[MS1] monoclinic ordered Zr2GaSe1.5S2.5 (No. 8) (remark: doubtful: it includes the strain energy of another functional's geometry): E_f = -1.24 eV per atom
[HSE06] Sr3V2O8 (R-3m), Ir substituting for Sr (10-fold site), 1 in 6: calculated max. energy gap near E_F = 2.017 eV, calculated energy gap between occupied and unoccupied states = 2.017 eV, total spin moment m_s of the cell = 3 μB; vs measured: undoped Sr3V2O8 (rhombohedral, R-3m): optical gap 3.85 eV (fundamental absorption boundary, optical absorption)
[HSE06] Ti2VCN2 (I4mm), neutral C vacancy, 30-atom cell: density of states within about 0.4 eV of the Fermi energy = 0.310 states/eV per atom
[r²SCAN+rVV10] triclinic As5GaIn5N (No. 1), neutral As vacancy (site 4 of 5), 24-atom simulation cell, with respect to the elemental phases: E_form = 2.43 eV
[r²SCAN] tetragonal CrIr5(110) (No. 123), thickness t = 3.8 Å (remark: doubtful: the cells may be in different spin or electronic states, so their differences needn't come from the stated change): WF = 5.52 eV
[r²SCAN+rVV10] Mg5CrSi6O18 (Ima2), far pair (remark: doubtful: it includes the strain energy of another functional's geometry): defect–defect interaction energy (negative if attractive) = -0.025 eV
[AM05] D019 Co3Mo (No. 194), Mo-site Al, substitution level 1/6: density of states within about 0.4 eV of the Fermi energy = 1.081 states/eV per atom, total spin moment m_s of the cell = 0.010 μB, largest on-site spin moment = 0.001 μB
[MGGAC] Heusler InMgNi2: calculated electronic band gap = 0.00 eV
[EAM (force field)] ZrTiAg8 (C2/m): polycrystalline shear wave velocity = 1.647 km s⁻¹, Debye temperature from elastic constants = 212.1 K
[r²SCAN] CaYAgS3 (P21/m), (001) surface, 8.8 Å film: specific surface energy = 0.47 J/m^2
[r²SCAN] monoclinic S7Sc5 (No. 12), neutral Sc vacancy (site 1 of 3), periodic cell with 36 atoms: density of states within about 0.4 eV of the Fermi energy = 0.014 states/eV per atom
[rev-vdW-DF2] hexagonal Nb3S4 (No. 176): density of states within about 0.4 eV of the Fermi energy = 0.445 states/eV per atom
[GAM] rhombohedral Bi2MgTe4 (No. 166), two-dimensional (2D) nanosheet, 1L: m_h* (harmonic average over directions) = 0.451 m_0
[HSE06] monoclinic Ga2SSeTe(010) (No. 8), thickness t = 9.7 Å: specific surface energy = 0.25 J/m^2
[PBEsol] cubic Ge6Hf4Ru7 (No. 229), Hf-site Y, substitution level 1/8: density of states within about 0.4 eV of the Fermi energy = 0.579 states/eV per atom
[PBEsol] hexagonal PTeY2 (No. 194), Y-site Dy, substitution level 1/16: substitutional energy = 0.03 eV
[HSE06] Ca2AgZn3Sn4 (C222): density of states within about 0.4 eV of the Fermi energy = 0.199 states/eV per atom
[r²SCAN] monoclinic ordered Zn0.5Cd0.5SnSCl2 (No. 12) (remark: doubtful: it includes the strain energy of another functional's geometry): ΔE_mix vs. Cmcm CdSnSCl2 and Cmcm ZnSnSCl2 = -2.901 meV per atom
[AM05] TiPt4Ni3Si8 (Pm): density of states within about 0.4 eV of the Fermi energy = 0.428 states/eV per atom
[PBEsol] tetragonal CaMgYZn (No. 99): bulk modulus K = 39 GPa
[QSGW] tetragonal As4BeMgSn2 (No. 82): calculated electronic band gap = 1.49 eV
[PBEsol] tetragonal Hf5Te4 (No. 87), Hf-site La (13-fold site), 20% La doping: density of states within about 0.4 eV of the Fermi energy = 0.753 states/eV per atom
[PBEsol] cubic BNbO4 (No. 216): Poisson's ratio (Voigt–Reuss–Hill average) = 0.379, polycrystalline longitudinal sound velocity = 8.409 km s⁻¹, polycrystalline shear wave velocity = 3.711 km s⁻¹, Debye temperature from elastic constants = 473.6 K
[MACE-MPA-0 (machine-learned potential)] orthorhombic O4WY (No. 65): volume per atom = 13.6 Å³/atom